Computed values

rhombohedral yttrium tungsten nitride (YWN3) in R3c, no. 161 by TASK → theoretical E_g,dir^TASK − E_g,fund^TASK 0.08 eV
tetragonal thorium oxide sulfide in P4/nmm, no. 129 by TASK → theoretical E_g,dir^TASK − E_g,fund^TASK 0.00 eV
tetragonal strontium zinc beryllium fluoride (Sr2ZnBeF8) in I-4, no. 82 by TASK → theoretical E_g,dir^TASK − E_g,fund^TASK 0.00 eV
post-perovskite sodium magnesium trifluoride by TASK → theoretical E_g,dir^TASK − E_g,fund^TASK 0.00 eV
double perovskite barium yttrium tantalate in Fm-3m, no. 225 by TASK → theoretical E_g,dir^TASK − E_g,fund^TASK 0.00 eV
α-PbO2-type magnesium difluoride by TASK → theoretical E_g,dir^TASK − E_g,fund^TASK 0.00 eV
trigonal mercury cadmium chloride (Hg2CdCl6) in P-31m, no. 162 by TASK → theoretical E_g,dir^TASK − E_g,fund^TASK 0.22 eV
orthorhombic thorium nitride fluoride in Pnma, no. 62 by TASK → theoretical E_g,dir^TASK − E_g,fund^TASK 0.51 eV